DFT results

Compound; Space group; Theory; ΔEf [eV atom⁻¹]
TiPtO4; Immm, #71; SevenNet-l3i5 (machine-learned potential); -1.7